Computed values

| Compound | Symmetry | System | Functional | Remark | Result |
|---|---|---|---|---|---|
| the gas-phase oxidative addition PtCl2(CO)2 + H2S → PtH(SH)Cl2(CO)2 | - | - | ωB97X-D3(BJ) | - | Hirshfeld (stockholder) charge of platinum in the product 0.41 e |
| cubic BN | - | Mn incorporated on the B sublattice, net spin 4 μB at charge 0 and 5 μB at charge -1 | r2SCAN + one-dimensional multiphonon theory with HSE06 coupling | from an extrapolated curve; other routes probably dominate; such values missed their lab check badly, and real capture can be far faster | hole trapping cross-section at 300 K, direct multiphonon mechanism, trap charge -1 before capture 5.2e-22 cm² |
| one Nb atom on free-standing single-layer 1T-PtSe2 with one Pt atom removed | - | - | RPBE on r2SCAN+rVV10 geometries | not checked against measurements; may not be converged; a trap on the path costs more to leave; from below, a trap on the path costs more to leave | ΔE‡ for downward passage through the sheet, relative to the landing site on the upper face 0.34 eV; energy barrier for penetration through the sheet from below, measured from the landing site 3.79 eV |
| amorphous In-Zn oxide (In:Zn = 2:1) | - | O atom (bonded to 2 In and 2 Zn at 1.97 to 2.17 Å), defect-free, quenched sample 5 | HSE06 on r2SCAN geometries | such values missed their lab check; a learned potential made the glass | C_Q(¹⁷O) -1.05 MHz |
| hydroxylated monoclinic ZrO2(-111) surface (4.5 bridging OH/nm²) | - | surface Zr atom (bonded to 6 O, and to N of the adsorbate; 1.5 Å below the adsorbate-free surface's top heavy atom; one of 2 alike) beside intact adsorbed HfCp(NMe2)3, coverage 0.75 per nm² | r2SCAN on r2SCAN+rVV10 geometries | partly dissociated, with a bond stretched by over 18%; at best metastable, as a reacted form is lower; a bond of the surface opens | Bader charge on Zr in the ground state 2.64 e; max–min spread in initial-state Zr 3d5/2 chemical shifts among like atoms 0.21 eV |
| Si(110) slab with H atoms on the remaining surface sites | - | band of the Si-H stretch of SiH bonded to Ge and two Si (one mode per cell) beside the reacting site before the step SiH3CH3(g) → SiH2CH3* + H* (at two bonded surface atoms (bare Ge and bare Ge)), 1.3 nm² cell | DFT-PBEsol | not checked against measurements; rough, from few k-points | IR intensity per cell summed over both in-plane directions 60 km/mol |
| low-density a-InGaZnO4 (ρ = 5.53 g/cm³) | - | In atom (bonded to 5 O; 3.21 Å from the defect) at an O vacancy holding one H (charge -1; as H on metal; the missing O was bonded to 1 Ga and 2 Zn; nearest metals Zn at 1.2 Å, Zn at 1.8 Å, Ga at 1.9 Å, Zn at 3.3 Å and Ga at 3.8 Å) | LAK on r2SCAN geometries | such values missed their lab check, which had only other elements; a learned potential made the glass; it may ionize in a larger cell; metals trap two of the electrons, and in HSE06 such forms are almost never as stable as charge +1; the sign means little, as η is near 1 | ¹¹⁵In quadrupolar coupling constant C_Q 181 MHz |
| chlorinated m-HfO2(-111) with 2.3 on-top Cl and 6.9 bridge-site Cl per nm² | - | recoil ejection of HfCl from the surface, kick along the outward normal to the group HfCl as a whole with ligands that it shared with its neighbours, which has 6 Hf-O, 1 Hf-Cl and 1 Cl-Hf bonds to the surface and whose Hf lies 2.88 Å below the highest atom, 1.31 nm² cell at 0 K | HSE06 on r2SCAN geometries | not checked against measurements | rigid separation energy of neutral HfCl from the surface (no atoms relaxed) 20.85 eV |
| cubic Mo | Im-3m | freestanding nanowire (growth direction [110], diameter 0.42 nm), 4 atoms per repeat | PBEsol on rescaled r2SCAN geometries | - | N(E_F) 0.967 states/(eV atom) |
| zinc-blende ZnS | - | missing Zn atom, net spin 0 μB at charge 0 and 1 μB at charge -1 | HISS | one charge is never the lowest (negative U); one vibration describes it poorly; from an extrapolated curve; such barriers missed their lab check, and real ones can be far lower | Marcus barrier for electron capture in charge state 0 0.01 eV; E_b,p (classical, CC diagram, q = -1 before capture) 0.54 eV; Marcus activation energy for hole capture by the defect in charge state -1 0.13 eV |
| Rh(C2H4)2(acac) adsorbed on Rh(111) precovered with 6.4 CH3 per nm² | - | 1.57 nm² cell, acac: acetylacetonate | RPBE//rev-vdW-DF2 | the same calculation in rev-vdW-DF2 missed its lab check on clean surfaces; it may split as it lands; it binds differently on the clean surface | E_ads − E_ads(clean surface), positive if weaker 0.00 eV |
| amorphous In-Ga-Zn-O (In:Ga:Zn = 2:1:2) | - | nearest metal to an H on metal at interstitial H (charge -1) | HSE06 ΔSCF on r2SCAN geometries | not checked against measurements; a learned potential made the glass; without the cell's charged background, about 0.2 eV higher per unit of positive charge; some sites include a lasting rearrangement of the glass; most sites probably have a lower form | chemical shift of the Zn 2p binding energy with respect to its average in the defect-free film, averaged over the 12 Zn atoms bound to 3 O and 1 H -0.05 eV; chemical shift of the Zn 2p binding energy with respect to its average in the defect-free film, averaged over the 4 Zn atoms bound to 4 O and 1 H -0.25 eV |
| amorphous gallium zinc oxide with an atomic Ga:Zn ratio of 1:1 | - | O atom (bonded to 2 Ga and 2 Zn; 3.24 Å from the defect) at an O vacancy holding one H (charge +1; as H on metal; the missing O was bonded to 2 Ga and 1 Zn; nearest metals Ga at 1.8 Å, Zn at 2.1 Å, Ga at 2.8 Å, Zn at 2.9 Å and Ga at 3.2 Å) | HSE06 on r2SCAN geometries | such values missed their lab check; a learned potential made the glass | C_Q(¹⁷O) 3.96 MHz |
| clean (110) face of GaSb | - | neutral Al atom on Ga's site, 1.58 nm² cell | rev-vdW-DF2//r2SCAN+rVV10 | r2SCAN+rVV10 missed its lab check | total-energy difference E_surface layer − E_6th layer 0.17 eV; E_seg (layer 6 → layer 2), negative if favorable -0.01 eV; E_seg(6→3), negative = favourable 0.01 eV; E_seg, 6th → 4th layer (negative if favorable) 0.00 eV |
| amorphous SiO2 surface with an OH density of 4.1 nm⁻² | - | reaction O-H* + O-GeCl3* → (O)2GeCl2* + HCl (later ligand exchange; following O-H* + GeCl4 → O-GeCl3* + HCl; the grafted Ge is bonded to one O of the surface), 1.45 nm² cell | ωB97M-V//r2SCAN+rVV10 with a CCSD(T) cluster correction | not checked against measurements; one patch of a glass that a learned potential made | reaction energy with products at infinite separation 0.62 eV; ΔE_rxn (adsorbed products, before desorption) 0.36 eV; desorption energy E_des (gaseous product) 0.26 eV |
| amorphous gallium zinc oxide with an atomic Ga:Zn ratio of 5:1 | - | O atom (bonded to 2 Ga and 1 Zn; 2.49 Å from the defect) at interstitial H (charge -1; as a hydroxyl; nearest metals Ga at 2.3 Å, Zn at 2.4 Å, Ga at 2.6 Å, Ga at 3.1 Å and Zn at 3.2 Å) | HSE06 on r2SCAN geometries | such values missed their lab check; a learned potential made the glass; metals trap two of the electrons | C_Q(¹⁷O) -2.39 MHz |
| wurtzite ZnO | P63mc | N on O's site next to Na on Zn's site, charge -1, spin 1/2, about C3v symmetry, nucleus: N with 3 Zn at 1.93 Å and 1 Na at 2.30 Å, part of the defect and with the most spin | r2SCAN on HSE06 geometries | in a test radical the isotropic part was over 25% off the all-electron value | isotropic hyperfine parameter A_iso of ¹⁴N 55.8 MHz; axial part b of the ¹⁴N hyperfine interaction (A∥ = a_iso + 2b) 37.9 MHz |
| HCl* → Cl* + H* on NbSi2(10-12), Si termination, F precoverage 13.7 nm⁻² | - | 1.53 nm² cell | optB88-vdW//rev-vdW-DF2 | the same calculation in rev-vdW-DF2 missed its lab check on clean surfaces' barriers; the surface itself rearranges; the layer rearranges into a higher form than its reference, and a lower one may exist; may include a further rebuilding of the surface; any barrier to entering the layer is left out | apparent activation barrier, referenced to the gas-phase reactant 0.03 eV |
| monoclinic Ga2O3 | - | vanadium incorporated on the Ga sublattice, charge 0, spin 1, on the Ga site with 6 O at a mean 2.00 Å, about Cs symmetry, nucleus: V with 6 O at 1.95 to 2.09 Å, part of the defect and with the most spin | r2SCAN on HSE06 geometries | transition-metal guests' couplings missed their lab check; the orbital term is left out, and may be large | isotropic ⁵¹V hyperfine coupling constant -98.5 MHz; ⁵¹V anisotropic hyperfine coupling constant b (A_∥ = A_iso + 2b) 30.5 MHz |
| the reaction CCCHCHCO* → CCHCHCC* + O* on Ir(100) | - | - | harmonic transition-state theory on optB88-vdW//rev-vdW-DF2 | the same calculation in rev-vdW-DF2 missed its lab check on barriers | log10 of the forward rate coefficient in s⁻¹ at 200 °C 3.8; log10 of the forward rate coefficient in s⁻¹ at 300 °C 5.3; log10 of the forward rate coefficient in s⁻¹ at 400 °C 6.3; log10(k_rev/s⁻¹) at 300 °C, per site at unit coverages 7.7 |
| SiCl4 adsorbed on Si-terminated MnP-type RhSi(011) (axes b < a < c) precovered with 10.1 F per nm² | - | 1.58 nm² cell | r2SCAN+rVV10//rev-vdW-DF2 | the same calculation in rev-vdW-DF2 missed its lab check on clean surfaces; the surface itself rearranges; the layer rearranges into a lower form than its reference; the layer has a lower arrangement that the search missed; may include a further rebuilding of the surface | ΔE_ads (negative for stable adsorption) -0.57 eV; E_ads − E_ads(clean surface), positive if weaker -0.06 eV |
| monoclinic (P21/c) ZrO2 with Sn on 6.25% of the cation sites | - | clamped to the polar phase's (001) plane at 0% biaxial strain, in its own lowest orientation, one quasi-random Zr30Sn2O64 cell | HSE06 on r2SCAN+rVV10 geometries | not checked against measurements | ΔE vs. polar Pca21 film -46.3 meV per formula unit |
| a single Au adatom on bare NiAl(110) | - | - | transition-state theory on r2SCAN+rVV10 | this method missed its lab check on barriers | site-to-site jump frequency per path along the easiest direction at 25 °C 1.9e+06 s⁻¹; site-to-site jump frequency per path along the easiest direction at 100 °C 2.9e+07 s⁻¹; site-to-site jump frequency per path along the easiest direction at 250 °C 6.1e+08 s⁻¹; site-to-site jump frequency per path along the easiest direction at 400 °C 3.3e+09 s⁻¹ |
| amorphous indium gallium oxide with an atomic In:Ga ratio of 2:1 | - | O atom (bonded to 4 In; to 4 In and 1 Ga without the defect; 2.66 Å from the defect) at an O vacancy (charge +2; the missing O was bonded to 4 In; nearest metals In at 1.8 Å, In at 2.3 Å, In at 2.5 Å, In at 2.8 Å and Ga at 3.5 Å) | HSE06 on r2SCAN geometries | such values missed their lab check; a learned potential made the glass; includes a lasting rearrangement of the glass; the sign means little, as η is near 1 | C_Q(¹⁷O) 3.11 MHz |
| bare (10-10) face of AlN | - | F atom (bonded to C; F-C 1.36 Å; one of 3 alike) of intact adsorbed hexafluorobutadiene, coverage 1.08 per nm² | r2SCAN ΔSCF on r2SCAN+rVV10 geometries | its lab check passed, but had no case like this; at best metastable, as a reacted form is lower | E_B(F 1s) (adsorbate-free surface E_vac = 0, calibrated to one experimental line) 691.58 eV |
| hexagonal 2H-MoTe2 (P63/mmc) with Te sites 1% occupied by Sb (2.6×10²⁰ dopants/cm³) | - | bulk layered crystal, periodic array of neutral dopants, at the undoped r2SCAN+rVV10 lattice, no spin-orbit coupling | TASK on r2SCAN+rVV10 geometries | not checked against measurements | unfolded spectral weight at the Fermi wave vector k_F 70 %; Sb-projected weight of the band at E_F 6.1 %; projection of the pristine host band onto the atom the dopant replaces, at the Fermi surface 0.3 % |
| rock salt ZnO with Li on 8.33% of the cation sites and Y on 8.33% of the cation sites | - | stress-free, one quasi-random Zn40Li4Y4O48 cell | DFT-PBEsol | not checked against measurements | unit-cell dimension a 4.312 Å |
| 4H-SiC | - | P-vacancy pair (P_Si–v_Si), on the hexagonal site of Si and the quasi-cubic site of Si, net spin 2 μB at charge -1 and 1 μB at charge -2 | DFT-r2SCAN | the carrier moves to other atoms on the way, and a lower barrier may exist; such barriers missed their lab check, and real ones can be far lower | classical electron capture barrier at charge -1 from the configuration coordinate diagram 0.26 eV; Marcus barrier for electron capture in charge state -1 0.12 eV |
| ordered Hf0.5Zr0.5O2 | Pc | Rh incorporated on the Hf sublattice, polar orthorhombic phase, Hf and Zr in alternate (001) planes, charge 0, spin 1/2, about C1 symmetry, nucleus: Hf with 7 O at 2.02 to 2.35 Å, 3.44 Å from the atom with the most spin | PBEsol on HSE06 geometries | hardly checked against measurements for such a metal; the isotropic part lacks core polarization | A_iso(¹⁷⁷Hf) 3.00 MHz; dipolar ¹⁷⁷Hf hyperfine coupling constant T (A∥ = a_iso + 2T) 0.62 MHz |
| zircon (ZrSiO4) | - | vacancy-H pair (v_O–H_i), charge 0, spin 1/2, about Cs symmetry, nucleus: O with 1 Si at 1.63 Å and 2 Zr at 2.18 to 2.20 Å, 2.18 Å from the atom with the most spin | PBEsol on HSE06 geometries | this charge is never the stable one | a_iso(¹⁷O) 7.88 MHz; anisotropic ¹⁷O hyperfine coupling constant b (A∥ = a + 2b) -1.12 MHz; spin density integrated over the atom's Voronoi cell 0.042 electrons |
| substitutional sulfur on the molybdenum sublattice of an unsupported 2H-MoS2 monolayer at 4% tensile biaxial strain | - | - | DFT-HSE06 | a charge is only barely stable; such values missed their lab check | acceptor level (0/−1) above E_v 1.19 eV; acceptor level (0/−1) below E_c 0.10 eV; (0/-1) charge transition level relative to the vacuum level -4.97 eV |
| GaN(0001) surface precovered with 3/4 ML OH and 1/4 ML H2O atop Ga, with 1.9 HCl per nm² then adsorbed | - | removal of one surface atom as NH3(g), 1.05 nm² cell | r2SCAN+rVV10 | not checked against measurements; a rebuilt layer, which a real surface needn't reach; an upper bound; the polar slab has an unscreened field; the starting surface has a lower form | removal energy at the easiest site found, with any ligands taken from the surface 1.07 eV |